At the r²SCAN level, Ag3Cu in Pmm2, no. 25 shows a λ of 0.227 and a mean free path of electrons at 300 K of 27.57 nm.